Relaxed structures from a DFT study of interstitial H at the (-111) twin boundary in monoclinic HfO2

They can include metastable forms and reference structures, such as a clean host or a free molecule. Learned potentials proposed many of the starting structures, and made any amorphous part.

A periodic cell (120 Hf and 240 O atoms), relaxed in r2SCAN:
360
Lattice="10.2331 -6.5272 0 9.9524 6.5272 0 3.0351 1.2752 31.4417" pbc="T T T"
O 6.108 -0.463 0.118
O 12.837 -0.462 0.118
O 9.332 6.064 0.118
O 7.754 -3.901 0.342
O 4.25 2.627 0.341
O 10.979 2.627 0.341
O 3.998 -1.745 0.547
O 10.727 -1.745 0.547
O 17.456 -1.745 0.548
Hf 4.172 0.416 0.602
Hf 10.902 0.416 0.601
Hf 17.629 0.416 0.602
Hf 6.005 -2.552 0.812
Hf 12.735 -2.552 0.812
Hf 9.23 3.975 0.812
Hf 9.522 -3.238 1.222
Hf 6.018 3.29 1.223
Hf 12.746 3.29 1.225
O 11.443 -4.11 1.309
Hf 0.994 0.374 1.328
Hf 7.723 0.374 1.327
Hf 14.451 0.375 1.328
O 7.938 2.417 1.31
O 14.666 2.417 1.309
O 7.933 -1.787 1.662
O 14.662 -1.786 1.663
O 11.157 4.74 1.664
O 9.243 -5.259 1.912
O 5.737 1.268 1.912
O 12.466 1.268 1.913
O 2.956 0.456 2.228
O 9.685 0.456 2.227
O 16.413 0.457 2.228
O 5.727 -2.103 2.873
O 12.457 -2.102 2.872
O 8.951 4.424 2.874
O 9.678 -2.935 3.258
O 6.173 3.592 3.26
O 12.901 3.593 3.261
O 0.757 0.166 3.499
O 7.485 0.166 3.497
O 14.214 0.166 3.499
Hf 7.662 -2.022 3.787
Hf 14.392 -2.021 3.789
Hf 10.886 4.506 3.79
O 7.507 -4.062 3.909
O 4.002 2.465 3.907
O 10.731 2.466 3.908
Hf 9.456 -4.979 4.061
Hf 5.951 1.547 4.06
Hf 12.68 1.547 4.062
Hf 2.708 0.906 4.231
Hf 9.437 0.906 4.229
Hf 16.165 0.905 4.232
O 4.654 0.019 4.402
O 11.384 0.019 4.403
O 18.112 0.02 4.402
Hf 4.468 -2.013 4.487
Hf 11.198 -2.014 4.484
Hf 7.692 4.515 4.488
O 11.427 -4.205 4.797
O 7.923 2.322 4.796
O 14.651 2.322 4.798
O 9.205 -1.12 4.992
O 15.934 -1.119 4.994
O 12.428 5.408 4.997
O 6.39 -1.909 5.378
O 13.12 -1.912 5.379
O 9.614 4.618 5.382
O 5.741 2.004 6.049
O 9.247 -4.525 6.052
O 12.47 2.005 6.052
O 2.937 1.183 6.42
O 9.668 1.182 6.418
O 16.396 1.184 6.421
O 10.948 -2.238 6.633
O 7.442 4.291 6.636
O 14.171 4.29 6.636
Hf 11.184 -4.431 6.947
Hf 7.681 2.096 6.942
Hf 14.408 2.096 6.947
O 7.49 0.061 7.056
O 14.217 0.06 7.054
O 10.713 6.588 7.061
Hf 2.705 -0.83 7.2
Hf 9.44 -0.831 7.191
Hf 16.165 -0.828 7.203
Hf 6.192 -1.492 7.383
Hf 12.92 -1.492 7.384
Hf 9.414 5.035 7.388
O 8.139 -2.383 7.51
O 14.868 -2.384 7.515
O 11.363 4.142 7.516
Hf 4.444 2.109 7.632
Hf 11.175 2.107 7.634
Hf 17.903 2.109 7.634
O 4.679 -0.086 7.942
O 11.415 -0.085 7.942
O 18.141 -0.084 7.945
O 12.692 -3.506 8.154
O 9.188 3.019 8.154
O 15.916 3.022 8.155
O 9.889 -4.324 8.529
O 6.385 2.2 8.521
O 13.113 2.196 8.53
O 2.502 -0.409 9.203
O 9.243 -0.411 9.187
O 15.957 -0.402 9.195
O 6.425 -1.206 9.571
O 13.156 -1.205 9.576
O 9.653 5.323 9.581
O 4.207 1.886 9.778
O 10.931 1.883 9.779
O 17.659 1.882 9.777
Hf 4.425 -0.317 10.087
Hf 11.176 -0.309 10.098
Hf 17.897 -0.3 10.098
O 10.98 -2.345 10.187
O 7.474 4.188 10.169
O 14.197 4.181 10.176
Hf 12.924 -3.228 10.346
Hf 9.42 3.297 10.343
Hf 16.145 3.298 10.342
Hf 9.681 -3.89 10.53
Hf 12.899 2.639 10.53
Hf 6.177 2.662 10.51
O 11.638 -4.789 10.668
O 8.124 1.738 10.663
O 14.856 1.744 10.675
Hf 7.968 -0.305 10.77
Hf 14.672 -0.292 10.797
Hf 11.169 6.234 10.808
O 8.152 -2.492 11.073
O 14.879 -2.482 11.082
O 11.375 4.044 11.079
O 5.954 0.608 11.308
O 12.678 0.616 11.33
O 19.41 0.616 11.329
O 3.179 -0.223 11.708
O 9.893 -0.226 11.685
O 16.612 -0.227 11.681
O 12.694 -2.776 12.343
O 9.182 3.74 12.339
O 15.905 3.787 12.335
O 9.899 -3.586 12.677
O 6.402 2.938 12.654
O 13.113 2.94 12.676
O 7.706 -0.538 12.905
O 14.418 -0.531 12.937
O 10.927 5.998 12.938
Hf 7.914 -2.698 13.237
Hf 14.646 -2.689 13.247
O 10.9 1.796 13.239
O 17.641 1.798 13.228
Hf 11.14 3.839 13.237
Hf 6.128 0.913 13.338
O 4.211 1.795 13.265
Hf 12.838 0.949 13.469
Hf 19.576 0.947 13.474
Hf 2.92 0.241 13.741
Hf 9.633 0.232 13.725
Hf 16.37 0.226 13.706
Hf 11.46 -2.731 13.947
O 18.343 -0.615 13.928
Hf 14.69 3.785 13.95
O 4.929 -0.567 14.047
O 11.596 -0.607 13.959
Hf 7.962 3.8 13.952
O 11.511 -4.914 14.176
O 7.89 1.573 14.233
O 14.722 1.621 14.164
O 9.507 -1.89 14.488
O 16.255 -1.872 14.458
O 12.767 4.652 14.479
O 6.637 -2.494 14.821
O 13.359 -2.48 14.83
O 9.875 4.066 14.808
O 3.098 1.047 15.634
O 9.798 1.043 15.609
O 16.539 1.016 15.602
O 12.581 1.702 15.568
O 19.311 1.68 15.568
O 5.832 2.123 15.87
O 11.35 -3.098 16.154
O 7.941 3.436 16.156
O 14.585 3.414 16.156
O 7.995 -0.781 16.294
O 14.733 -0.822 16.294
O 11.238 5.745 16.278
Hf 11.387 -5.253 16.406
Hf 14.619 1.242 16.396
Hf 7.858 1.301 16.438
Hf 16.215 -2.298 16.603
Hf 9.504 -2.157 16.637
Hf 12.749 4.367 16.638
Hf 6.189 -1.718 16.798
Hf 12.915 -1.702 16.816
Hf 9.418 4.825 16.806
O 17.675 -0.851 17.014
O 4.205 -0.814 17.078
O 10.924 -0.807 17.077
Hf 11.155 1.246 17.052
Hf 17.882 1.193 17.057
Hf 4.409 1.268 17.115
O 10.921 3.399 17.332
O 17.64 3.388 17.325
O 14.346 -3.106 17.407
O 6.311 0.34 17.622
O 13.06 0.358 17.649
O 19.797 0.358 17.659
O 12.599 -5.141 18.038
O 9.106 1.393 18.021
O 15.841 1.361 18.013
O 9.842 -2.878 18.566
O 6.327 3.658 18.575
O 13.068 3.651 18.569
O 9.149 4.493 18.927
O 15.876 4.486 18.92
O 12.626 -2.007 18.953
O 11.324 1.437 19.238
O 18.056 1.428 19.238
O 4.601 1.437 19.266
Hf 7.889 -2.932 19.507
Hf 14.605 -2.901 19.543
O 8.092 -0.868 19.545
Hf 11.113 3.602 19.515
O 14.811 -0.86 19.581
O 11.319 5.66 19.563
Hf 6.122 0.009 19.76
Hf 12.839 0.025 19.767
Hf 19.579 0.017 19.765
Hf 16.085 0.697 19.95
Hf 2.624 0.698 19.962
Hf 9.355 0.698 19.951
Hf 11.113 -2.928 20.184
O 7.391 1.557 20.16
O 14.126 1.563 20.169
O 20.848 1.56 20.185
Hf 7.612 3.597 20.177
Hf 14.345 3.595 20.179
O 10.871 -0.739 20.494
O 17.611 -0.749 20.484
O 14.106 5.776 20.483
O 13.089 -3.805 20.735
O 9.588 2.716 20.728
O 16.321 2.716 20.726
O 9.166 -2.981 21.083
O 15.907 -2.982 21.094
O 12.397 3.54 21.084
O 6.335 -0.476 21.745
O 13.057 -0.472 21.755
O 19.791 -0.481 21.753
O 9.125 0.391 22.124
O 15.86 0.387 22.126
O 12.355 6.914 22.128
O 11.342 -2.714 22.343
O 7.845 3.81 22.34
O 14.572 3.81 22.338
Hf 11.111 -0.526 22.647
Hf 17.843 -0.53 22.644
Hf 14.339 5.998 22.643
O 4.578 1.514 22.728
O 11.306 1.516 22.727
O 18.037 1.513 22.724
Hf 12.855 -4.121 22.916
Hf 9.351 2.406 22.913
Hf 16.081 2.403 22.911
Hf 9.377 -3.468 23.077
Hf 5.875 3.058 23.083
Hf 12.603 3.059 23.078
O 14.151 -2.577 23.259
Hf 7.619 -0.535 23.341
Hf 14.347 -0.534 23.342
O 10.649 3.949 23.26
O 17.376 3.949 23.257
Hf 10.842 5.992 23.343
O 7.381 1.653 23.647
O 14.111 1.653 23.644
O 20.839 1.653 23.645
O 16.332 -1.451 23.858
O 9.6 -1.448 23.857
O 12.828 5.077 23.856
O 5.671 -0.595 24.229
O 12.398 -0.592 24.234
O 19.127 -0.593 24.233
O 13.059 -4.598 24.903
O 9.555 1.928 24.901
O 16.284 1.928 24.899
O 5.635 2.752 25.26
O 12.364 2.752 25.258
O 19.092 2.752 25.257
O 7.853 -0.315 25.492
O 14.582 -0.315 25.492
O 11.078 6.212 25.493
O 11.333 -2.621 25.828
Hf 7.616 1.868 25.814
Hf 14.345 1.868 25.812
Hf 21.072 1.868 25.813
O 7.829 3.906 25.828
O 14.558 3.906 25.828
Hf 9.374 -1.755 26.032
Hf 16.103 -1.755 26.032
Hf 12.599 4.772 26.031
Hf 5.883 -1.072 26.222
Hf 12.611 -1.072 26.223
Hf 19.34 -1.072 26.223
O 10.642 -0.194 26.406
O 17.371 -0.194 26.406
O 13.867 6.333 26.404
Hf 4.119 1.854 26.472
Hf 10.848 1.854 26.471
Hf 17.577 1.854 26.47
O 14.126 -2.485 26.742
O 10.622 4.041 26.742
O 17.351 4.041 26.741
O 6.092 0.958 27.044
O 12.821 0.959 27.043
O 19.549 0.959 27.043
O 12.391 -4.723 27.422
O 8.887 1.805 27.422
O 15.616 1.804 27.42
O 9.619 -2.419 27.968
O 16.348 -2.419 27.969
O 12.843 4.109 27.968
O 12.396 -1.387 28.362
O 8.892 5.14 28.362
O 15.62 5.14 28.361
O 4.359 2.064 28.603
O 11.088 2.064 28.602
O 17.816 2.063 28.601
Hf 14.31 -2.277 28.904
Hf 10.806 4.25 28.904
Hf 17.535 4.249 28.903
O 7.786 -0.209 28.994
O 14.515 -0.209 28.994
O 11.01 6.318 28.994
Hf 5.797 0.652 29.19
Hf 12.525 0.652 29.19
Hf 19.254 0.652 29.19
Hf 9.224 1.245 29.401
Hf 15.952 1.245 29.4
Hf 22.68 1.245 29.401
Hf 10.847 -2.321 29.567
Hf 17.576 -2.321 29.567
Hf 14.072 4.206 29.567
O 10.695 -0.248 29.72
O 17.424 -0.248 29.719
O 13.919 6.279 29.719
O 7.266 2.048 29.852
O 13.994 2.048 29.852
O 20.723 2.048 29.852
O 12.871 -3.133 30.153
O 9.367 3.394 30.152
O 16.095 3.393 30.15
O 8.897 -2.119 30.393
O 15.626 -2.119 30.393
O 12.121 4.408 30.393
O 5.3 1.438 31.201
O 12.028 1.438 31.201
O 18.757 1.438 31.201

A periodic cell (1 H, 120 Hf and 240 O atoms, charge +1), relaxed in r2SCAN:
361
Lattice="10.2331 -6.5272 0 9.9524 6.5272 0 3.0351 1.2752 31.4417" pbc="T T T"
O 12.144 -1.636 0.148
O 5.429 -1.648 0.162
O 8.536 4.841 0.221
O 8.402 0.503 0.325
Hf 12.082 -3.867 0.431
O 15.112 0.509 0.36
Hf 8.582 2.676 0.429
Hf 15.303 2.675 0.425
O 1.72 0.557 0.468
Hf 10.407 -0.305 0.625
Hf 3.682 -0.287 0.665
Hf 17.124 -0.299 0.65
Hf 10.427 5.52 0.909
Hf 7.197 -0.98 1.037
Hf 13.914 -0.979 1.038
Hf 8.898 -3.903 1.14
O 9.117 -1.854 1.117
O 15.833 -1.858 1.132
Hf 5.399 2.632 1.139
Hf 12.127 2.633 1.15
O 12.366 4.669 1.155
O 19.074 0.466 1.447
O 5.615 0.472 1.475
O 12.331 0.471 1.476
O 6.919 -3.001 1.729
O 13.638 -3.003 1.726
O 10.151 3.525 1.704
O 10.853 -3.789 2.04
O 7.358 2.682 2.042
O 14.093 2.697 2.048
O 3.426 0.16 2.708
O 10.128 0.161 2.675
O 16.866 0.161 2.684
O 7.359 -0.673 3.072
O 14.083 -0.674 3.072
O 10.583 5.849 3.062
O 8.666 -4.111 3.305
O 5.162 2.425 3.308
O 11.889 2.426 3.312
Hf 5.346 0.237 3.608
Hf 12.073 0.24 3.598
Hf 18.825 0.228 3.576
O 5.191 -1.805 3.717
O 11.912 -1.798 3.722
O 8.402 4.721 3.705
Hf 10.362 3.828 3.85
Hf 7.138 -2.724 3.872
Hf 13.859 -2.724 3.869
Hf 10.618 -3.359 4.038
Hf 7.119 3.166 4.035
Hf 13.847 3.167 4.041
O 12.562 -4.25 4.21
O 9.064 2.284 4.204
O 15.795 2.278 4.225
Hf 2.134 0.239 4.286
Hf 15.613 0.245 4.294
Hf 8.877 0.254 4.29
O 9.104 -1.948 4.606
O 15.834 -1.947 4.605
O 12.335 4.582 4.606
O 10.385 -5.383 4.807
O 6.885 1.142 4.813
O 13.613 1.141 4.806
O 4.073 0.343 5.198
O 10.797 0.348 5.186
O 17.54 0.338 5.183
O 6.928 -2.258 5.864
O 13.656 -2.266 5.86
O 10.15 4.268 5.851
O 10.849 -3.079 6.233
O 7.347 3.444 6.227
O 14.078 3.445 6.23
O 1.895 0.022 6.443
O 8.629 0.022 6.444
O 15.36 0.023 6.442
Hf 15.597 -2.171 6.745
Hf 12.091 4.357 6.743
Hf 8.865 -2.169 6.753
O 8.674 -4.205 6.863
O 5.172 2.322 6.875
O 11.9 2.322 6.865
Hf 10.62 -5.096 6.997
Hf 7.119 1.428 6.993
Hf 13.851 1.43 6.993
Hf 3.873 0.767 7.184
Hf 10.602 0.771 7.184
Hf 17.334 0.767 7.178
O 5.822 -0.123 7.331
O 12.548 -0.122 7.32
O 19.278 -0.122 7.331
Hf 5.633 -2.158 7.439
Hf 12.358 -2.155 7.434
Hf 8.856 4.369 7.429
O 12.595 -4.352 7.747
O 9.091 2.176 7.748
O 15.826 2.176 7.751
O 3.643 -1.245 7.965
O 10.371 -1.241 7.969
O 17.101 -1.246 7.963
O 7.572 -2.071 8.345
O 14.299 -2.059 8.33
O 10.793 4.458 8.327
O 10.415 -4.669 9.006
O 6.926 1.846 9.005
O 13.652 1.847 8.995
O 4.109 1.056 9.389
O 10.834 1.056 9.381
O 17.568 1.058 9.389
O 5.386 -2.385 9.588
O 12.119 -2.381 9.583
O 8.616 4.146 9.586
Hf 12.345 -4.574 9.878
Hf 8.844 1.943 9.891
Hf 15.589 1.961 9.896
O 1.927 -0.077 9.974
O 8.655 -0.085 9.997
O 15.391 -0.075 9.992
Hf 3.875 -0.97 10.141
Hf 10.605 -0.967 10.144
Hf 17.337 -0.969 10.143
Hf 7.36 -1.63 10.335
Hf 14.094 -1.603 10.307
Hf 10.585 4.922 10.305
O 9.318 -2.522 10.492
O 16.04 -2.53 10.471
O 12.527 4.003 10.47
Hf 9.131 -4.557 10.602
Hf 5.655 1.957 10.581
Hf 12.377 1.96 10.57
O 5.83 -0.231 10.886
O 12.559 -0.227 10.888
O 19.288 -0.218 10.889
O 13.872 -3.653 11.107
O 10.361 2.871 11.113
O 17.089 2.878 11.137
O 11.09 -4.487 11.501
O 7.594 2.041 11.522
O 14.294 2.055 11.488
O 10.364 -0.477 12.149
O 17.103 -0.552 12.155
O 3.629 -0.525 12.152
O 7.564 -1.33 12.503
O 14.317 -1.323 12.468
O 10.799 5.193 12.464
O 5.389 1.726 12.712
O 12.107 1.725 12.714
O 18.836 1.728 12.745
Hf 5.589 -0.435 13.041
Hf 19.064 -0.43 13.04
Hf 14.043 -3.358 13.125
O 12.128 -2.469 13.056
Hf 12.318 -0.433 13.053
Hf 10.521 3.173 13.133
O 8.603 4.053 13.091
O 15.319 4.052 13.083
Hf 17.251 3.187 13.272
Hf 10.847 -4.042 13.515
Hf 14.036 2.474 13.518
Hf 7.305 2.507 13.567
Hf 9.136 -0.45 13.747
Hf 15.86 -0.472 13.746
O 15.991 1.625 13.7
O 12.842 -4.842 13.806
Hf 12.372 6.043 13.771
O 9.309 1.698 13.862
O 9.196 -2.635 13.956
O 15.79 -2.7 14.058
O 12.269 3.834 14.05
O 7.192 0.387 14.307
O 13.911 0.394 14.279
O 20.688 0.4 14.256
O 4.324 -0.21 14.619
O 11.027 -0.228 14.645
O 17.779 -0.203 14.621
O 11.035 -3.195 15.406
O 7.065 -2.797 15.418
O 7.47 3.335 15.448
O 14.171 3.319 15.416
O 13.734 -2.126 15.73
O 10.216 4.401 15.704
O 8.986 -0.838 15.962
O 15.832 -0.818 15.965
O 12.336 5.684 15.981
Hf 9.134 -2.965 16.118
O 5.661 1.503 16.106
O 12.403 1.453 16.139
O 19.149 1.461 16.085
Hf 15.743 -2.957 16.267
Hf 12.229 3.543 16.253
Hf 13.872 -0.033 16.431
Hf 20.62 -0.025 16.421
Hf 7.176 0.158 16.479
Hf 17.319 0.528 16.575
Hf 3.846 0.554 16.619
Hf 10.582 0.563 16.633
O 12.113 -5.106 16.806
O 15.405 1.45 16.836
Hf 15.487 3.472 16.845
Hf 12.309 -3.039 16.942
O 8.588 1.476 16.915
Hf 8.786 3.55 16.932
O 5.364 -0.878 17.133
O 11.999 -0.846 17.226
O 18.722 -0.83 17.235
O 10.694 2.61 17.444
O 14.206 -3.924 17.462
O 17.675 2.605 17.613
O 10.267 -2.931 17.834
O 13.489 3.63 17.833
O 6.743 3.666 17.863
H 18.532 2.263 17.997
O 7.492 -0.593 18.398
O 14.215 -0.559 18.404
O 10.694 5.954 18.402
O 3.574 0.224 18.743
O 10.275 0.258 18.775
O 16.999 0.298 18.818
O 15.708 3.666 19.031
O 12.487 -2.817 19.089
O 8.97 3.72 19.088
Hf 5.54 -0.662 19.328
Hf 12.253 -0.627 19.362
Hf 18.966 -0.626 19.374
O 5.739 1.399 19.379
O 12.448 1.418 19.413
O 19.173 1.446 19.377
Hf 14.006 -4.251 19.598
Hf 10.477 2.286 19.601
Hf 17.152 2.291 19.737
Hf 10.521 -3.54 19.811
Hf 6.997 2.971 19.797
Hf 13.716 2.973 19.791
O 8.536 -2.694 20.041
O 15.266 -2.695 19.992
Hf 8.753 -0.657 20.019
Hf 15.483 -0.656 20.024
O 11.759 3.841 19.978
Hf 11.98 5.874 20.003
O 12.029 -5.001 20.308
O 8.512 1.53 20.322
O 15.224 1.539 20.375
O 13.968 4.978 20.546
O 10.736 -1.533 20.557
O 17.457 -1.536 20.567
O 6.803 -0.721 20.909
O 13.544 -0.712 20.923
O 10.033 5.84 20.921
O 3.979 1.788 21.575
O 10.694 1.804 21.581
O 17.427 1.774 21.639
O 10.273 -3.875 21.962
O 6.767 2.662 21.956
O 13.483 2.663 21.97
O 8.981 -0.444 22.173
O 15.712 -0.442 22.185
O 12.213 6.078 22.161
Hf 12.264 -4.791 22.48
O 12.448 -2.745 22.549
Hf 8.748 1.746 22.484
Hf 15.459 1.738 22.531
O 15.677 3.78 22.542
O 8.945 3.791 22.552
Hf 13.719 4.675 22.748
Hf 10.491 -1.852 22.753
Hf 17.223 -1.848 22.756
Hf 7.016 -1.199 22.915
Hf 13.744 -1.207 22.917
Hf 10.242 5.33 22.916
O 5.064 -0.311 23.091
O 11.787 -0.309 23.088
O 18.518 -0.304 23.11
Hf 5.262 1.733 23.177
Hf 11.977 1.735 23.18
Hf 18.731 1.738 23.218
O 8.523 -2.606 23.482
O 15.255 -2.609 23.476
O 11.749 3.926 23.478
O 7.24 0.82 23.688
O 13.959 0.816 23.702
O 20.701 0.821 23.693
O 13.546 -4.85 24.055
O 10.034 1.68 24.068
O 16.762 1.698 24.095
O 10.694 -2.339 24.727
O 17.429 -2.348 24.73
O 13.935 4.181 24.731
O 6.776 -1.507 25.089
O 13.51 -1.515 25.084
O 10.004 5.014 25.087
O 5.495 1.945 25.324
O 12.218 1.947 25.325
O 18.948 1.957 25.348
Hf 15.491 -2.396 25.649
O 15.705 -0.352 25.647
Hf 11.983 4.131 25.642
O 12.201 6.166 25.637
Hf 8.753 -2.388 25.655
O 8.973 -0.355 25.659
Hf 7.013 0.508 25.876
Hf 13.742 0.506 25.874
Hf 20.479 0.503 25.875
Hf 3.529 1.18 26.055
Hf 10.255 1.19 26.063
Hf 16.971 1.193 26.078
O 11.791 -4.461 26.229
O 8.285 2.067 26.248
Hf 11.997 -2.421 26.29
O 14.998 2.072 26.28
Hf 8.493 4.114 26.299
Hf 15.207 4.138 26.323
O 5.044 -0.225 26.587
O 11.769 -0.234 26.564
O 18.496 -0.226 26.566
O 13.971 -3.313 26.867
O 10.466 3.221 26.873
O 17.166 3.25 26.901
O 10.037 -2.453 27.247
O 16.769 -2.45 27.25
O 13.252 4.074 27.247
O 7.254 -0.164 27.808
O 14.001 -0.199 27.787
O 20.726 -0.16 27.796
O 3.296 0.85 28.157
O 10.05 0.864 28.199
O 16.773 0.868 28.194
O 12.238 -2.22 28.42
O 8.749 4.322 28.428
O 15.388 4.344 28.502
Hf 11.953 -0.075 28.725
Hf 18.687 -0.017 28.724
O 12.169 2.002 28.732
Hf 5.215 0.012 28.779
O 5.435 2.051 28.807
O 18.877 2.056 28.809
Hf 13.679 -3.627 29.013
Hf 10.178 2.917 29.021
Hf 16.899 2.919 29.033
Hf 10.368 -3.03 29.224
Hf 13.575 3.34 29.179
Hf 6.888 3.504 29.228
Hf 8.496 -0.065 29.397
Hf 15.236 -0.102 29.387
Hf 11.7 6.492 29.432
O 11.845 -4.509 29.542
O 8.363 2.019 29.528
O 15.084 1.971 29.549
O 8.418 -2.217 29.668
O 15.158 -2.237 29.673
O 11.752 4.315 29.67
O 10.526 -0.901 29.977
O 17.258 -0.89 29.967
O 13.277 0.136 30.197
O 6.566 0.167 30.23
O 19.996 0.163 30.206
O 13.725 6.117 30.277
O 13.207 -2.856 31.013
O 9.72 3.712 30.996
O 16.426 3.691 31.021
O 13.552 3.086 31.343
O 6.838 3.083 31.367
O 20.258 3.07 31.376
